With r2SCAN+U, we obtain for lithium iron(III) diphosphate (LiFeP<sub>2</sub>O<sub>7</sub>) (P2<sub>1</sub>/m) a compression modulus of 155 GPa.